{"compound": "thulium sulfide Tm₃S₄", "space_group": "C2/m, #12", "method": "r2SCAN", "mass per unit volume [g cm⁻³]": 6.45, "decomposition energy (negative if stable) [meV/atom]": 57, "N(E_F) [per eV per atom]": 0.26}
{"compound": "Ga₂ZnGeN₄", "space_group": "Pmn2₁, #31", "method": "G0W0@r²SCAN (with r²SCAN's spin-orbit coupling added)", "smallest direct bandgap in single-shot GW (G₀W₀) with spin–orbit effects [eV]": 3.45, "theoretical ΔE_g (direct minus fundamental, SOC-corrected G0W0) [eV]": 0.00}
{"compound": "Ag₃Ge₂Si₃P₆", "space_group": "I-43m, #217", "system": "temperature: 300", "method": "r2SCAN", "4-phonon to total scattering rate ratio for heat-carrying modes (phonon BTE, r2SCAN, 300 K) [%]": 17.2}
{"compound": "ZrOS", "space_group": "P2₁3, #198", "method": "HSE06", "magnetic moment per atom [μ_B/atom]": 0.0}
{"compound": "SF₇B", "space_group": "R3, #146", "method": "HSE06+D3", "formation enthalpy [eV atom⁻¹]": -2.3, "experimental value": "SF7B (phase not stated): formation enthalpy -2025 kJ/mol (298 K)"}
{"compound": "CuFeSeS", "space_group": "Pmm2", "method": "r2SCAN", "V/N [Å³ per atom]": 19}
{"compound": "PaAu2Sn", "space_group": "Fm-3m", "system": "gap: HSE06", "method": "PBEsol, with independent particles", "thickness needed to block 193 nm light to OD 3 [nm]": 48, "film refractive index at 193 nm": 1.56, "Im(ñ) of the film at 193 nm": 2.24}
{"compound": "potassium lanthanum tin selenide KLaSn₃Se₅", "space_group": "R3m, #160", "system": "(10-17) facet", "method": "r2SCAN", "remark": "perhaps lowered by a distortion", "surface formation energy [J/m^2]": 0.3}
{"compound": "platinum tin sulfide PtSnS₃", "space_group": "R-3, #148", "method": "HSE06", "theoretical band gap [eV]": 0.5}
{"compound": "HfZr2TiPt4", "space_group": "Pm", "method": "r2SCAN", "formation enthalpy [eV atom⁻¹]": -1.1}
{"compound": "Bi₂PbAl₉Sb₇Te", "space_group": "R3m, #160", "method": "HSE06", "theoretical smallest direct gap [eV]": 1.14}
{"compound": "HfBa₂RbO₄F", "space_group": "I4/mcm, #140", "method": "HSE06", "theoretical band gap [eV]": 5.5}